Computed values

| formula | symmetry | system | theory | result |
|---|---|---|---|---|
| HfMoCu | P4/nmm | - | HSE06 | formation energy -0.14 eV per atom |
| orthorhombic Ti2VSi3 | Amm2, no. 38 | - | PET-OMat-S (machine-learned potential) | bulk modulus 145 GPa |
| tetragonal WRhPtNi | I-4m2, no. 119 | - | PBEsol | volume 13.5 Å³ per atom |
| orthorhombic Mg2Cd3S4Se | Imm2, no. 44 | - | BLYP | volume 27.0 Å³ per atom |
| TlZnInI2Br4 | C2 | - | r2SCAN | lowest optical phonon at the zone centre (negative if imaginary) 30.14 cm⁻¹; mean electronic relative permittivity 4.196; long-wavelength refractive index (mean over directions) 2.049 |
| cubic MnFe2Si | Fm-3m, no. 225 | +1.2% shear strain between [110] and [001] | optB86b-vdW | density of states within about 0.2 eV of the Fermi level 1.020 states/eV per atom; mean Fermi velocity 1.297 10⁵ m/s; spin polarisation near the Fermi level 98.43 %; largest spin moment on one atom 2.441 μB |
| orthorhombic Bi2OTe2 | Cmc2_1, no. 36 | - | PBEsol | formation energy -0.46 eV per atom |
| LaAg3Si2 | Cmmm | - | HSE06 | lowest optical phonon at the zone centre (negative if imaginary) 40.36 cm⁻¹ |
| TiPtS3Te | P3m1 | - | HISS | calculated band gap 0.00 eV |
| rhombohedral CaPdAuZn | R3m, no. 160 | on the lattice of CaPdCuZn | PBEsol | resistivity times mean free path, ρλ (in the basal plane) 10.88 10⁻¹⁶ Ω m²; resistivity times mean free path, ρλ (along c) 18.25 10⁻¹⁶ Ω m² |
| cubic Mg3CdTe4 | P-43m, no. 215 | - | r2SCAN | volume 34.1 Å³ per atom |
| monoclinic Y5ScN4 | C2/m, no. 12 | - | PBEsol | density of states within about 0.4 eV of the Fermi level 0.444 states/eV per atom; shear modulus (Hill average) 55.11 GPa; Young's modulus (Hill average) 140.8 GPa; highest zone-centre vibration of the computed cell 510.6 cm⁻¹; energy of mixing from Sc3N2 and Y3N2 in the P-3m1 structure 39.65 meV/atom; Poisson's ratio (Hill average) 0.277 |
| TiV3CN3 | Pm-3m | - | PBEsol | volume 8.7 Å³ per atom |
| Sr3PdAs4 | Immm | +2.4% biaxial strain in the (001) plane | HSE12s | volume 28.1 Å³ per atom |
| hexagonal MoRhP | P-62m, no. 189 | - | r2SCAN | density of states within about 0.2 eV of the Fermi level 0.391 states/eV per atom |
| trigonal FrLi3S2 | P-3m1, no. 164 | - | LDA | calculated smallest direct gap 2.540 eV |